DFT results

We ran DFT-HSE06 on interstitial Y in diamond cubic Si (space group Fd-3m) (charge 0, spin 3/2, about Td symmetry, nucleus: Si with 4 Si at 2.30 to 2.50 Å and 1 Y at 2.57 Å, 2.57 Å from the atom with the most spin, mean of 4 alike) (remark: the ground state is unsure; probably depends on the cell's size) and found that its net spin on the atom (in its Voronoi cell) is 0.065 electrons, its net s spin on the atom (in its PAW sphere) is 0.008 electrons, its net p spin on the atom (in its PAW sphere) is -0.004 electrons and its net d spin on the atom (in its PAW sphere) is 0.011 electrons.